DFT results

[hybrid DFT (HSE06)] ferroelectric orthorhombic hafnium dioxide, Ti_Hf-H_i pair, charge -2, spin 1/2, about C1 symmetry, nucleus: Hf with 7 O at 2.02 to 2.30 Å, 3.72 Å from the atom with the most spin (remark: hardly checked against measurements for such a metal; the electron may be partly the host's own; the isotropic part lacks core polarization): principal ¹⁷⁷Hf hyperfine value (smallest in size) = 3.66 MHz, principal ¹⁷⁷Hf hyperfine value (middle in size) = 3.70 MHz, principal ¹⁷⁷Hf hyperfine value (largest in size) = 4.19 MHz